DFT results

* ordered SnS₁.₅Se₀.₅ (Imm2), P substituting for Se (P_Se), on 1 of 4 sublattice sites: PBE (remark: doubtful) net μ_spin per cell 0.208 Bohr magnetons, largest single-site spin moment (m_max) 0.075 Bohr magnetons
* ordered In₀.₂₅Ga₀.₇₅Sb (P-43m): PBE incompressibility 42 GPa
* Ti2W3 (C2/m): PBEsol lattice parameter along the a axis 13.02 Å, cell length b 4.428 Å, c 2.742 Å, density 13.75 g/cm^3, average nearest-neighbor distance ⟨d_NN⟩ 2.688 Å, conventional unit-cell parameter β 98.74 deg
* ordered In₀.₈Al₀.₂As (Cm), neutral missing As atom (v_As) (site 1 of 5), vs. pure elements, 30 atoms/cell: PBE formation energy E_f 2.2 eV
* C49 HfGe₂, (001) surface plane, thickness t = 3.7 Å: PBE theoretical energy gap 0.0 eV [experiment: bulk HfGe2 (Cmcm): band gap = 0 eV (a metal, no gap)]
* Al₇Co (C2/m), (010) surface plane, thickness t = 4.3 Å: PBEsol specific surface energy 1.3 J m⁻²
* AlTa₃C₂ MAX phase, Zr substituting for Ta (Zr_Ta) (3-fold site), 16.7% Zr-doped: PBE density of states within about 0.4 eV of the Fermi energy 0.305 states/eV per atom
* Ca₄PBiO (I4mm), neutral P interstitial (Pᵢ), 35 atoms/cell: HSE06+D3(BJ)-ATM theoretical maximum bandgap in the neighbourhood of the Fermi energy 1.451 eV, theoretical ε(lowest unoccupied) − ε(highest occupied) 0.076 eV, net μ_spin per cell 1 Bohr magnetons, largest single-site spin moment (m_max) 0.133 Bohr magnetons